PBEsol on HSE06 geometries run on c-boron nitride, native N interstitial (N_i), charge +1, spin 1, about D2d symmetry, nucleus: B with 4 N at 1.55 to 1.59 Å, 2.87 Å from the atom with the most spin, mean of 8 alike finished: a_iso(¹¹B) = 0.29 MHz, ¹¹B anisotropic hyperfine constant b (A∥ = a + 2b) = 0.71 MHz, CQ(¹¹B) = -0.27 MHz, Voronoi atomic spin population ρ = 0.000 electrons